HSE (33% exact exchange) defect energies in mass action predicts that CdTe–ZnTe alloy (50% ZnTe) doped with P to 10^16.8 cm⁻³, grown at 750 °C, anion share 0.15 and a hydrogen partial pressure of 10^0 bar, with a post-growth anneal at 400 °C has a log₁₀(p/cm⁻³) of 16.77, a decimal logarithm of the compensation charge density in cm⁻³ of 13.94 and a thermodynamic supersaturation of -0.786 eV. VASP (PBEsol with hybrid band edges) predicts that Si with 20% Ge, doped with 10^18.8 cm⁻³ Ga, grown at 600 °C has a log₁₀(p/cm⁻³) of 18.74 and a thermodynamic supersaturation of -0.0698 eV. VASP (PBEsol with hybrid band edges) gives zinc-doped GaAs with a dopant concentration of 10^19.9 cm⁻³, annealed at 400 °C after growth at 900 °C, an anion share of 0.65 and a hydrogen partial pressure of 10^−1 bar a log₁₀(p/cm⁻³) of 19.89, an acceptor ionisation energy of 0.0223 eV, a log10 of the solubility limit in cm⁻³ of 20.34 and a thermodynamic supersaturation of -0.173 eV. VASP (PBEsol with hybrid band edges) gives sodium-doped SnS with a dopant concentration of 10^19.65 cm⁻³, annealed at 250 °C after growth at 250 °C, an anion share of 1 and a hydrogen partial pressure of 10^−2 bar (remark: hydrogen from H2 or its compound with the anion, whichever gives it the lower chemical potential) a log₁₀(p/cm⁻³) of 19.65, a decimal logarithm of the compensation charge density in cm⁻³ of 12.57 and a thermodynamic supersaturation of 0.0336 eV. Our DFT code (r2SCAN) predicts that B-doped SiGe (10% Ge, [B] = 10^19.25 cm⁻³) grown at 800 °C has a log₁₀(p/cm⁻³) of 19.25 and an acceptor ionisation energy of 0.0254 eV. VASP (PBEsol with hybrid band edges) gives SnSe:Na (N_Na = 10^19.58 cm⁻³, T_growth = 400 °C, anion share = 1) a log₁₀(p/cm⁻³) of 19.58, a decimal logarithm of the compensation charge density in cm⁻³ of 14.5, a log10 of the solubility limit in cm⁻³ of 19.78 and a thermodynamic supersaturation of -0.0624 eV. Our DFT code (r2SCAN) predicts that GaSe, doped with 10^17.5 cm⁻³ Be, grown at 600 °C with anion share 1 has a log₁₀(p/cm⁻³) of 16.73, an acceptor ionisation energy of 0.178 eV, a decimal logarithm of the compensation charge density in cm⁻³ of 12.23 and a thermodynamic supersaturation of 0.138 eV. Our DFT code (r2SCAN) gives MoSe2, doped with 10^20.7 cm⁻³ Nb, grown at 1100 °C with anion share 0.88 and 10^−4 bar of hydrogen, annealed at 675 °C a log₁₀(p/cm⁻³) of 20.70, a log10 of the solubility limit in cm⁻³ of 20.88 and a thermodynamic supersaturation of -0.121 eV.